Within HSE06-D3//r2SCAN+rVV10, atomic H adsorbed on hydroxylated bixbyite Y2O3(111), with 3.1 bridging OH per nm² (coverage 0.52 per nm²) (remark: not checked against measurements) is found to have an electronic adsorption energy ΔE_ads, exothermic negative of -1.48 eV and an adsorption energy with respect to 1/2 H2(g) of 0.78 eV.